Computed values

C14H12Br2N8O4Pd (P-1) | DFT-HSE06 | computed energy gap 2.7 eV
Ca2BN2F (Pnma) | DFT-HSE06 | computed energy gap 4.1 eV
Ga2Se5 (I4/m) | DFT-HSE06 | computed energy gap 2.3 eV
KMnVBr6 (C2/c) | DFT-HSE06 | computed energy gap 2.2 eV
HfP2S7 (Fddd) | DFT-HSE06 | computed energy gap 2.7 eV
Y2Au3Zn2 (Cmcm) | DFT-r2SCAN | computed energy gap 0.0 eV
Y2RhIrGa4 (Amm2) | DFT-r2SCAN | computed energy gap 0.0 eV
Cs4AsBr (C2/c) | DFT-HSE06 | computed energy gap 0.4 eV